Computed values

Formula & Symmetry & Theory & Remark & Hole mass (harmonic mean over directions) [m_e] \\
\hline
monoclinic ordered Rb0.2Cs0.8F & C2/m & GGA-PBEsol & doubtful & 2.194 \\
rhombohedral ordered MgAl0.5In1.5Se4 & R-3m & r2SCAN+D3(BJ) & - & 0.608 \\